r2SCAN+rVV10 run on rhombohedral InSb₃Se₆ (R3m, #160) finished: volume per atom = 27 Å³ per atom
r2SCAN meta-GGA run on C15b HfNi₅ finished: volume per atom = 12 Å³ per atom
r2SCAN meta-GGA run on tetragonal Ru₅Sc₄Ta (P4/mmm, #123) finished: volume per atom = 16 Å³ per atom
r2SCAN meta-GGA run on tetragonal BiO₄Y (P4/nbm, #125) finished: volume per atom = 13 Å³ per atom